First-principles data

Li$_{3}$CuF$_{7}$ (space group Cm) | r2SCAN | nearest neighbours (Cu–F) 1.78 Å | nearest neighbours (Li–F) 1.81 Å
Zn$_{3}$Ni$_{2}$Mn$_{4}$O$_{12}$ (space group C2/c) | r²SCAN+U | nearest neighbours (Mn–O) 1.88 Å | nearest neighbours (Zn–O) 1.95 Å | nearest neighbours (Ni–O) 2.01 Å
La$_{2}$PtSi$_{2}$ (space group C2/m) | r2SCAN | nearest neighbours (Pt–Si) 2.46 Å | nearest neighbours (Si–Si) 2.47 Å | nearest neighbours (La–Si) 3.15 Å
Ca$_{5}$AuIn$_{4}$ (space group P4/mmm) | r2SCAN | nearest neighbours (Ca–Au) 3.17 Å | nearest neighbours (Ca–In) 3.30 Å
Cs$_{2}$RbIrCl$_{6}$ (space group Fm$\bar{3}$m) | r²SCAN+rVV10 | nearest neighbours (Ir–Cl) 2.35 Å | nearest neighbours (Rb–Cl) 3.02 Å | nearest neighbours (Cs–Cl) 3.81 Å
Rb$_{2}$TcCl$_{2}$F$_{4}$ (space group C2/m) | r2SCAN | nearest neighbours (Tc–F) 1.94 Å | nearest neighbours (Tc–Cl) 2.38 Å | nearest neighbours (Rb–F) 2.89 Å
La$_{4}$SnBiN (space group Cmcm) | r²SCAN+rVV10 | nearest neighbours (La–N) 2.40 Å | nearest neighbours (La–Sn) 3.26 Å | nearest neighbours (La–Bi) 3.46 Å
MgMnV(PO$_{4}$)$_{2}$F$_{2}$ (space group P1) | r²SCAN+U | nearest neighbours (P–O) 1.51 Å | nearest neighbours (V–F) 1.85 Å | nearest neighbours (Mn–O) 1.88 Å | nearest neighbours (Mg–F) 1.91 Å
Fe4CoIr7 (space group P-3m1) | r2SCAN | nearest neighbours (Co–Ir) 2.60 Å | nearest neighbours (Fe–Ir) 2.61 Å
NiPt2S4 (space group Fd-3m) | r2SCAN | nearest neighbours (Ni–S) 2.20 Å | nearest neighbours (Pt–S) 2.40 Å
CoPd$_{5}$ (space group P$\bar{6}$2m) | r2SCAN | nearest neighbours (Pd–Pd) 2.67 Å | nearest neighbours (Co–Pd) 2.72 Å
MnFe$_{3}$P$_{2}$ (space group Pmc2$_{1}$) | r2SCAN | nearest neighbours (Fe–P) 2.18 Å | nearest neighbours (Mn–P) 2.47 Å
FeAsSe (space group P2$_{1}$) | r2SCAN | nearest neighbours (Fe–As) 2.29 Å | nearest neighbours (Fe–Se) 2.29 Å
SrLa$_{3}$Se$_{4}$ (space group Cmmm) | r²SCAN+rVV10 | nearest neighbours (La–Se) 3.05 Å | nearest neighbours (Sr–Se) 3.05 Å
Cs$_{2}$KFeF$_{6}$ (space group Fm$\bar{3}$m) | r²SCAN+U | nearest neighbours (Fe–F) 1.95 Å | nearest neighbours (K–F) 2.57 Å | nearest neighbours (Cs–F) 3.21 Å
Bi$_{6}$HfO$_{8}$(PO$_{4}$)$_{2}$ (space group C2) | r2SCAN | nearest neighbours (P–O) 1.51 Å | nearest neighbours (Hf–O) 2.01 Å | nearest neighbours (Bi–O) 2.19 Å
YPd$_{2}$Ga$_{2}$ (space group I4/mmm) | r2SCAN | nearest neighbours (Ga–Ga) 2.49 Å | nearest neighbours (Pd–Ga) 2.50 Å | nearest neighbours (Y–Ga) 3.20 Å
TiMo$_{2}$Ge$_{6}$ (space group C222) | r2SCAN | nearest neighbours (Ge–Ge) 2.61 Å | nearest neighbours (Mo–Ge) 2.63 Å | nearest neighbours (Ti–Ge) 2.63 Å
AgCuOsCl6 (space group P-31c) | r2SCAN | nearest neighbours (Os–Cl) 2.35 Å | nearest neighbours (Cu–Cl) 2.46 Å | nearest neighbours (Ag–Cl) 2.74 Å
Sr4PSe2Cl (space group I4/mmm) | r²SCAN+rVV10 | nearest neighbours (Sr–P) 2.94 Å | nearest neighbours (Sr–Cl) 3.08 Å | nearest neighbours (Sr–Se) 3.09 Å
Ti$_{5}$CuSn$_{3}$ (space group P6$_{3}$/mcm) | r2SCAN | nearest neighbours (Ti–Cu) 2.59 Å | nearest neighbours (Ti–Sn) 2.78 Å | nearest neighbours (Ti–Ti) 2.78 Å
CoRh$_{5}$Ga$_{4}$ (space group P4/mmm) | r2SCAN | nearest neighbours (Rh–Ga) 2.54 Å | nearest neighbours (Co–Rh) 2.60 Å
KCr$_{2}$HfO$_{8}$ (space group C2/m) | r²SCAN+U | nearest neighbours (Cr–O) 1.59 Å | nearest neighbours (Hf–O) 2.05 Å | nearest neighbours (K–O) 2.82 Å
Co2Rh2Pt (space group C2/m) | r2SCAN | nearest neighbours (Co–Co) 2.54 Å | nearest neighbours (Co–Rh) 2.58 Å | nearest neighbours (Co–Pt) 2.65 Å